Simulation summary

Zn₄SiGe₃N₈ [#1], uniaxially strained by +1.2% along [010] / r2SCAN / average volume per atom 12 Å3/atom
SnCa₆GeO₂ [#123], biaxially strained by +2.4% in the (001) plane / PBEsol / out-of-plane strain normal to (001) -1.052 %
AlGaScLuO₆ [#8] / PBE / Sc-site bond length averaged over the 4 nearest neighbours 2.051 Å
ScInCs₂H₆ [#225] / r2SCAN / orientationally averaged effective hole mass (harmonic average) 0.569 m_e
AsSbSTe₂, atomically thin sheet, biaxially strained in plane by +3% / PET-MAD-S 1.6 (machine-learned potential) / ΔE vs. the undeformed cell 12.74 meV per atom / mean in-plane 2D stress (positive = tensile) 2.289 N/m
ZnMgO₂ [#166] / LDA / lattice parameter a 2.973 Å / c-axis lattice parameter 14.45 Å / crystal density 5.481 g/cm3 / average distance from each atom to its closest neighbor 2.087 Å
SnZn₄SiO₈ [#12] / LAK / theoretical direct band gap 2.202 eV
α-lithium aluminium oxide, uniaxially strained by -1.5% along [0001] / r2SCAN / lowest optical phonon frequency at Γ (imaginary shown as negative) 275.7 cm-1 / ⟨ε∞⟩ 2.917
LuRbAsI [#160] / PBE+D3(BJ) / orientationally averaged effective hole mass (harmonic average) 0.779 m_e / Hill shear modulus 17.91 GPa / isotropic Young's modulus in the Voigt–Reuss–Hill (VRH) scheme 45.06 GPa / second-order elastic constant C11 58.61 GPa / second-order elastic constant C12 19.06 GPa
Pb3ZrSn2O9 [Cmmm] / r2SCAN (remark: doubtful) / orientationally averaged effective hole mass (harmonic average) 1.546 m_e
Sn₂PbSrO₆ [#123] / HSE06@PBE / theoretical direct band gap 3.631 eV
γ-nickel, uniaxially strained by +0.8% along [001] / EAM (force field) / ΔE vs. the undeformed cell 0.279 meV per atom / uniaxial stress (+ tensile, − compressive) 1.117 GPa